Simulation summary

crystal; space group; case; functional; remark; ground-state charge of the core-segregated defect with E_F at the middle of the band gap [e]; equilibrium charge state q in the bulk for E_F = E_VBM + E_g/2 [e]; ε(+2/+1) − E_VBM,bulk at the core [eV]; ε(+1/0) − E_VBM,bulk at the core [eV]; Fermi level above the bulk VBM at which the defect in the bulk changes between charge states +1 and 0 [eV]; Fermi level above the bulk VBM at which the defect in the bulk changes between charge states 0 and -1 [eV]
SiC; P63mc; Ni on Si's site at the C core of the Frank partial of vacancy type, 4H polytype, Burgers vector 1/4[0001], line along ⟨11-20⟩, fault plane (0001), lowest core structure found, one defect per 12.3 Å of line; HSE06 on r2SCAN geometries; "not checked against measurements; an electronic state is unsure"; 0.00; -1; 0.82; 1.09; 0.41; 0.82